First-principles data

r²SCAN-D4//ωB97X-D3(BJ) run on the gas-phase protolysis Nb(CH3O)5 + HCOOH → Nb(CH3O)4(HCOO) + CH3OH (remark: the same calculation in ωB97M-V missed its lab check on transition metals' reaction enthalpies) finished: enthalpy of reaction at 298 K = -47.9 kJ/mol
PBE0-D3(BJ)//ωB97X-D3(BJ) run on gas-phase ligand-exchange reaction MoO2Br2 + Ga(CH3)3 → MoO2(CH3)Br + Ga(CH3)2Br (remark: not checked against measurements) finished: enthalpy of reaction at 298 K = -34.3 kJ/mol